When an In atom (bonded to 6 O; 3.89 Å from the defect) at an O vacancy holding two H (charge 0; as two H on metals; the missing O was bonded to 1 In and 2 Ga; nearest metals Ga at 2.0 Å, Ga at 2.0 Å, In at 2.4 Å, Zn at 2.9 Å and Zn at 3.0 Å) in amorphous InGaZnO4 is calculated with LAK on r2SCAN geometries (remark: such values missed their lab check, which had only other elements; a learned potential made the glass), the quadrupole coupling C_Q of ¹¹⁵In is -139 MHz.
When an In atom (bonded to 5 O at 2.07 to 2.33 Å) in amorphous In2O3 (quenched, defect-free, sample ID 1) is calculated with r2SCAN with semicore states (remark: such values missed their lab check, which had only other elements; a learned potential made the glass), the quadrupole coupling C_Q of ¹¹⁵In is -272 MHz.
When an In atom (bonded to 5 O; 2.72 Å from the defect) at an O vacancy (charge +2; the missing O was bonded to 2 In and 2 Zn; nearest metals Zn at 2.0 Å, Zn at 2.4 Å, In at 2.4 Å, In at 2.7 Å and Zn at 3.0 Å) in amorphous In-Ga-Zn oxide (In:Ga:Zn = 5:1:6) is calculated with HSE06 on r2SCAN geometries (remark: such values missed their lab check, which had only other elements; a learned potential made the glass), the quadrupole coupling C_Q of ¹¹⁵In is 348 MHz.
When an In atom (bonded to 4 O and 1 H; to 5 O without the defect; 2.17 Å from the defect) at an O vacancy holding two H (charge +2; as one H on metal and a hydroxyl; the missing O was bonded to 2 In and 1 Ga; nearest metals Ga at 1.8 Å, In at 2.2 Å, In at 2.4 Å, Ga at 3.4 Å and Zn at 3.5 Å) in amorphous In-Ga-Zn-O (In:Ga:Zn = 3:1:2) is calculated with r²SCAN (remark: such values missed their lab check, which had only other elements; a learned potential made the glass), the quadrupole coupling C_Q of ¹¹⁵In is 133 MHz and the field-gradient asymmetry η is 0.89.
When an In atom (bonded to 6 O and 1 H; to 7 O without the defect; 1.93 Å from the defect) at interstitial H (charge -1; as H on metal; nearest metals In at 1.9 Å, In at 1.9 Å, Ga at 2.5 Å, Ga at 2.6 Å and In at 3.2 Å) in amorphous oxide of In and Ga in the atomic ratio 2:1 is calculated with r²SCAN (remark: such values missed their lab check, which had only other elements; a learned potential made the glass; usually not the lowest form at this charge; includes a lasting rearrangement of the glass), the quadrupole coupling C_Q of ¹¹⁵In is -190 MHz and the field-gradient asymmetry η is 0.28.
We ran r2SCAN with semicore states on an In atom (bonded to 5 O at 2.05 to 2.22 Å) in amorphous In-Ga-Zn-O (In:Ga:Zn = 2:1:1) (quenched, defect-free, sample ID 7) (remark: such values missed their lab check, which had only other elements; a learned potential made the glass) and found that its quadrupole coupling C_Q of ¹¹⁵In is -178 MHz.
When an In atom (bonded to 5 O; 3.47 Å from the defect) at an O vacancy (charge +2; the missing O was bonded to 3 In; nearest metals In at 2.3 Å, In at 2.5 Å, In at 3.0 Å, In at 3.2 Å and In at 3.5 Å) in amorphous In-Ga-Zn-O (In:Ga:Zn = 10:1:1) is calculated with r²SCAN (remark: such values missed their lab check, which had only other elements; a learned potential made the glass; the sign means little, as η is near 1), the quadrupole coupling C_Q of ¹¹⁵In is -301 MHz and the field-gradient asymmetry η is 0.92.
When an In atom (with a share of the trapped electrons; neighbours O at 2.11, 2.17, 2.28 and 2.58 Å; nearest metal In at 2.79 Å; 2.97 Å from the defect) at an O vacancy holding one H (charge -1; as H on metal; the missing O was bonded to 3 In and 1 Ga; nearest metals Ga at 1.6 Å, In at 2.3 Å, In at 2.6 Å, In at 3.0 Å and In at 3.6 Å) in amorphous In-Ga oxide (In:Ga = 3:1) is calculated with LAK on r2SCAN geometries (remark: such values missed their lab check, which had only other elements; a learned potential made the glass; it may ionize in a larger cell; metals trap two of the electrons, and in HSE06 such forms are almost never as stable as charge +1), the quadrupole coupling C_Q of ¹¹⁵In is 253 MHz and the field-gradient asymmetry η is 0.82.
We ran LAK on r2SCAN geometries on an In atom (bonded to 6 O; 3.67 Å from the defect) at an O vacancy holding one H (charge -1; as H on metal; the missing O was bonded to 3 In and 1 Ga; nearest metals Ga at 1.7 Å, In at 2.4 Å, In at 2.6 Å, In at 2.9 Å and In at 3.4 Å) in amorphous In-Ga-Zn-O (In:Ga:Zn = 3:1:1) (remark: such values missed their lab check, which had only other elements; a learned potential made the glass; it may ionize in a larger cell; metals trap two of the electrons, and in HSE06 such forms are almost never as stable as charge +1; includes a lasting rearrangement of the glass) and found that its quadrupole coupling C_Q of ¹¹⁵In is 154 MHz.
When an In atom (bonded to 6 O; 3.59 Å from the defect) at an O vacancy holding one H (charge -1; as H on metal; the missing O was bonded to 1 Ga and 2 Zn; nearest metals In at 1.6 Å, In at 1.8 Å, Zn at 1.9 Å, Zn at 3.5 Å and In at 3.6 Å) in amorphous In-Ga-Zn oxide (In:Ga:Zn = 5:1:3) is calculated with LAK on r2SCAN geometries (remark: such values missed their lab check, which had only other elements; a learned potential made the glass; it may ionize in a larger cell; metals trap two of the electrons, and in HSE06 such forms are almost never as stable as charge +1), the quadrupole coupling C_Q of ¹¹⁵In is -225 MHz.